DFT results

1. AgAuSn2Se4 (Fmm2): r²SCAN+rVV10 ħω_p 2.98 eV, root mean square (RMS) electron velocity on the Fermi surface 7.91 ×10⁵ m/s, interconnect figure of merit ρλ 48.5 ×10⁻¹⁶ Ω m², minimum plasma frequency 0.90 eV, ωp,max 4.95 eV, ρλ along the most favorable axis 18.4 ×10⁻¹⁶ Ω m²